Calculated properties

| Compound | Case | Functional | Remark | Result |
|---|---|---|---|---|
| structurally amorphous Mo$_{36}$Si$_{24}$C$_{40}$ | quenched from the melt | LDA on PBEsol geometries | some light atoms bonded to each other; a learned potential made the glass | DOS(E$_F$) 0.40 states/(eV atom) |
| gaseous SbI2 | name: antimony diiodide | binary-encounter-Bethe (BEB) theory on G0W0 levels//ωB97X-D3(BJ) | not checked against measurements | electron-impact total ionization cross section (TICS) at 8 eV 0.000880 Å²; electron-impact total ionization cross section (TICS) at 10 eV 0.545 Å²; electron-impact total ionization cross section (TICS) at 12 eV 2.56 Å²; electron-impact total ionization cross section (TICS) at 15 eV 6.03 Å²; electron-impact total ionization cross section (TICS) at 20 eV 10.2 Å²; electron-impact total ionization cross section (TICS) at 30 eV 14.7 Å² |